Formula  Symmetry  System  Functional  Lowest q = 0 optical phonon frequency ν_opt (minus sign if imaginary) [cm-1]
hexagonal diamond (carbon)  -  -  PW91  528.1
ordered Si0.5Ge0.25Sn0.25  P-4m2  -2% (001) biaxial strain  GFN1-xTB (tight binding)  42.35